Computed values

NO on P's site in free-standing monolayer phosphorene by dielectric-dependent range-separated hybrid r2SCAN -> thermodynamically stable charge state with the Fermi level at mid-gap 0.00 e, only thermodynamically stable charge state 0.00 e